Computed values

Compound; Space group; Case; Theory; Remark; Result
wurtzite InN; -; nitrogen monovacancy (V_N), charge state +1, free-carrier scattering neglected, directionally averaged; r²SCAN + T-matrix and Boltzmann transport; "this method missed its lab check on dopants that give free carriers; the defect's scattering is probably a little low; a lower structure may have been missed; this charge state may not be the stable one"; "lattice thermal conductivity at 300 K (1e17 defects/cm³) 117 W/(m K); lattice thermal conductivity at 300 K (1e18 defects/cm³) 112 W/(m K); lattice thermal conductivity at 300 K (1e19 defects/cm³) 86.1 W/(m K); lattice thermal conductivity at 300 K (1e20 defects/cm³) 40.2 W/(m K); lattice thermal conductivity at 300 K (1e21 defects/cm³) 13.8 W/(m K)"
3C-SiC; F-43m; W on Si's site, charge +1, 1 unpaired electron, no free-carrier scattering; HSE06 (partly with r²SCAN force constants) + T-matrix and Boltzmann transport; "the same calculation in r2SCAN missed its lab check on dopants that give free carriers; the defect's scattering is probably a little low; leaves out scattering by the defect's spin or reorientation; rough, as it's largely extrapolated to long waves; from a small supercell, whose images affect the defect strongly; the force constants are rough"; lattice thermal conductivity at 300 K (1e21 defects/cm³) 43.2 W/(m K)
rhombohedral ZnInGaO4; #160; Pb_Zn, modeled as ordered, net charge +2 per defect, ignoring phonon scattering by free carriers, mean over all directions; r²SCAN + T-matrix and Boltzmann transport; "this method missed its lab check on dopants that give free carriers; the defect's scattering is probably a little low; the real, disordered material conducts heat much less well"; "lattice thermal conductivity at 300 K (1e17 defects/cm³) 24.0 W/(m K); lattice thermal conductivity at 300 K (1e18 defects/cm³) 23.7 W/(m K); lattice thermal conductivity at 300 K (1e19 defects/cm³) 22.1 W/(m K); lattice thermal conductivity at 300 K (1e20 defects/cm³) 16.4 W/(m K); lattice thermal conductivity at 300 K (1e21 defects/cm³) 8.34 W/(m K)"
corundum-type Ga2O3; -; Zn_Ga, 1 × 10^20 defects per cm^3, each with charge +1 and 2 unpaired electrons, no phonon scattering by free carriers; r²SCAN + T-matrix and Boltzmann transport; "this method missed its lab check on dopants that give free carriers; the defect's scattering is probably a little low; leaves out scattering by the defect's spin or reorientation; the change in the bonds probably reaches beyond the atoms calculated; sensitive to a small gap between the defect's levels"; "lattice thermal conductivity at 300 K (perpendicular to c) 15.0 W/(m K); lattice thermal conductivity at 300 K (along c) 15.7 W/(m K)"
zincblende Ge0.5Si0.5; -; Rh_Si, ordered approximant, 1×10²⁶ neutral defects/m³, unpaired electrons per defect: 1; HSE06 (partly with r²SCAN force constants) + T-matrix and Boltzmann transport; "the same calculation in r2SCAN missed its lab check; leaves out scattering by the defect's spin or reorientation; rough, as its electronic state depends on the k-points; the real, disordered material conducts heat much less well"; "lattice thermal conductivity at 300 K (with only the defect's mass change) 69.1 W/(m K); lattice thermal conductivity at 300 K (with only the defect's force-constant change) 29.9 W/(m K)"